## Cu8HfTa7O24 (No. 3)
r2SCAN results
bulk elastic modulus: 64 GPa

## ordered BaGe1.5Si0.5 (No. 164)
r²SCAN+rVV10 results
bulk elastic modulus: 51 GPa

## Hf5Ru8In5 (No. 87)
r2SCAN results
bulk elastic modulus: 151 GPa

## Hf2GeAs3 (No. 115)
r2SCAN results
bulk elastic modulus: 121 GPa

## Cs2GeCl4 (No. 62)
r²SCAN+rVV10 results
bulk elastic modulus: 15 GPa

## Nd6O7Se2 (P-3m1)
r2SCAN results
bulk elastic modulus: 117 GPa

## LuHf2Ta4N8 (No. 10)
r2SCAN results
bulk elastic modulus: 264 GPa

## Lu3CuO6 (No. 2)
r²SCAN+U results
bulk elastic modulus: 167 GPa

## Zr3Ga2 (No. 127)
r2SCAN results
bulk elastic modulus: 116 GPa

## GeSi4H2I (No. 12)
r²SCAN+rVV10 results
bulk elastic modulus: 25 GPa

## Be2Si2C3 (P42/nmc)
r²SCAN+rVV10 results
bulk elastic modulus: 210 GPa

## VCoSi (No. 62)
r2SCAN results
bulk elastic modulus: 194 GPa

## Ag13Cu4Te3I15 (No. 25)
r²SCAN+rVV10 results
bulk elastic modulus: 31 GPa

## Nd6Mg23Si (No. 225)
r2SCAN results
bulk elastic modulus: 42 GPa

## Li6AcSb3 (No. 166)
r2SCAN results
bulk elastic modulus: 38 GPa

## LiZnGaS3 (No. 8)
r²SCAN+rVV10 results
bulk elastic modulus: 60 GPa

## Li2Sr2Mg2SiTe3 (No. 6)
r2SCAN results
bulk elastic modulus: 35 GPa

## Ag8Ir8O27 (No. 160)
r2SCAN results
bulk elastic modulus: 163 GPa

## AgInI2 (No. 140)
r²SCAN+rVV10 results
bulk elastic modulus: 24 GPa

## Ti3Al25 (No. 166)
r2SCAN results
bulk elastic modulus: 103 GPa

## Y2WOs3Si4 (C222)
r2SCAN results
bulk elastic modulus: 174 GPa

## Zr2Fe3Ni (No. 166)
r2SCAN results
bulk elastic modulus: 143 GPa

## In4ZrSe6 (No. 164)
r²SCAN+rVV10 results
bulk elastic modulus: 29 GPa

## LiIn5Se8 (No. 166)
r2SCAN results
bulk elastic modulus: 56 GPa

## CsNbWO5F2 (No. 4)
r²SCAN+rVV10 results
bulk elastic modulus: 47 GPa

## Cu11Se6 (No. 2)
r2SCAN results
bulk elastic modulus: 26 GPa

## Ag12Cd5AlSn5MoTe12Se12 (No. 5)
r²SCAN+rVV10 results
bulk elastic modulus: 48 GPa

## Sc3WN5 (R-3)
r2SCAN results
bulk elastic modulus: 122 GPa

## InTaSe2 (P-6m2)
r2SCAN results
bulk elastic modulus: 49 GPa

## Pb2TiO6 (No. 60)
r²SCAN+rVV10 results
bulk elastic modulus: 154 GPa

## AgCu3O4 (P-6m2)
r2SCAN results
bulk elastic modulus: 154 GPa

## Mg2TiSnO6 (No. 148)
r2SCAN results
bulk elastic modulus: 168 GPa